DFT results

Formula; Symmetry; Case; Theory; Remark; Cell spin magnetic moment [μB]; Maximum spin magnetic moment on a single atom [μB]
TiHfSe4; No. 74; neutral interstitial F, periodic cell with 24 atoms; optB88-vdW; doubtful; 0.146; 0.046
trirutile VTa2O6; -; Te atom occupying a Ta lattice site, dopant: Te, 12.5%; r2SCAN+D3(BJ)-ATM; not the ground state; 11; 2.123
Fe3Ti2As2; No. 160; neutral Ti vacancy (11-fold site), periodic cell with 28 atoms; TASK; doubtful: the moment doesn't fit the electron count, so bands are partly filled on this k-mesh; 19.52; 2.828
AlGaP2; No. 156; Pb atom occupying an Al lattice site (site 3 of 4), 1 in every 16 substituted; DFT (PBEsol); doubtful: the moment doesn't fit the electron count, so bands are partly filled on this k-mesh; 0.556; 0.067